compound  space group  functional  result
Mg(HSeO3)2  P21/c  r2SCAN meta-GGA  implicit (volume expansion) part of the temperature derivative of the energy gap at 300 K 0.06 meV/K; lattice expansion contribution to the zero-point renormalization of the band gap -13 meV; thermal expansion (TE) correction to the static-lattice bandgap at 300 K 0.00 meV
CdAlAsSe  R3m  r2SCAN meta-GGA  fixed-lattice el-ph contribution to dE_g/dT at 300 K -0.40 meV/K; constant-volume zero-point band-gap renormalisation -64 meV; electron-phonon renormalization of the band gap at 300 K (fixed lattice) -154 meV
HgCd7Te8  F-43m  r2SCAN meta-GGA  fixed-lattice el-ph contribution to dE_g/dT at 300 K -0.17 meV/K; constant-volume zero-point band-gap renormalisation -34 meV; electron-phonon renormalization of the band gap at 300 K (fixed lattice) -75 meV
Ba$_2$Zn$_2$AsPO  No. 8  r2SCAN meta-GGA  fixed-lattice el-ph contribution to dE_g/dT at 300 K -0.20 meV/K; constant-volume zero-point band-gap renormalisation -84 meV; electron-phonon renormalization of the band gap at 300 K (fixed lattice) -117 meV
Ca5Al2Sb6  Pbam  r2SCAN meta-GGA  fixed-lattice el-ph contribution to dE_g/dT at 300 K -0.19 meV/K; constant-volume zero-point band-gap renormalisation -46 meV; electron-phonon renormalization of the band gap at 300 K (fixed lattice) -81 meV
half-Heusler LiCdAs  -  r2SCAN meta-GGA  implicit (volume expansion) part of the temperature derivative of the energy gap at 300 K -0.19 meV/K; lattice expansion contribution to the zero-point renormalization of the band gap -28 meV; thermal expansion (TE) correction to the static-lattice bandgap at 300 K -68 meV
wurtzite-derived ZnSiN$_2$  -  r2SCAN meta-GGA  fixed-lattice el-ph contribution to dE_g/dT at 300 K -0.41 meV/K; constant-volume zero-point band-gap renormalisation -322 meV; electron-phonon renormalization of the band gap at 300 K (fixed lattice) -384 meV
wurtz-stannite AgCd$_2$GaS$_4$  -  r2SCAN meta-GGA  implicit (volume expansion) part of the temperature derivative of the energy gap at 300 K -0.08 meV/K; lattice expansion contribution to the zero-point renormalization of the band gap -15 meV; thermal expansion (TE) correction to the static-lattice bandgap at 300 K -29 meV